DFT results

## isolated slab with 6 metal-atom layers built from bulk ferroelectric Pca21 HfO2 in the (001) orientation, polar axis c, 1×2 cell, with 2 × (OH⁻ added on the positive face and H⁺ added on the negative face), doped with 1 Al for Hf and 1 interstitial H per 52 Å² cell, dopants in the outermost cation layer at the polarization's positive face
r²SCAN on r²SCAN+rVV10 geometries results
remark: not checked against measurements
energy to incorporate Al from α-Al₂O₃ and H2O while expelling monoclinic HfO2: -0.944 eV per Al